Simulation summary

OH on C(111):H (diamond, one H per topmost C), coverage 1.14 per nm², reacted: OH2 (with H from the surface, unbound) / r2SCAN+rVV10 / net Bader charge on the adsorbate's original atoms: -0.61 e / vacuum level shift on adsorption: 0.46 eV / magnitude of the adsorbate's Hirshfeld spin moment: 0.05 μB